{"formula": "*Si₂H₆ → *SiH₃SiH₂ + *H on Mo(110) predosed with silicon to 10.7 atoms nm⁻²", "case": "1.12 nm² cell", "xc": "rev-vdW-DF2", "remark": "not checked against measurements", "reaction energy for separately adsorbed reactants and products [eV]": -1.12}
{"formula": "clean ruthenium (0001) surface", "case": "reaction Ru(EtCp)2 → C14H17Ru* + H* (by C-H scission; Ru(EtCp)2 = bis(ethylcyclopentadienyl)ruthenium) at a full inhibitor layer of trichloro(propyl)silane (bound by Si(nPr)Cl3 → SiC3H7Cl* + 2 Cl*; 1.3 per nm²), 1.57 nm² cell", "xc": "rev-vdW-DF2//r2SCAN+rVV10", "remark": "not checked against measurements; the inhibitors move aside, over an unknown barrier", "final-state energy with products adsorbed, relative to reactants at infinite separation [eV]": -2.18}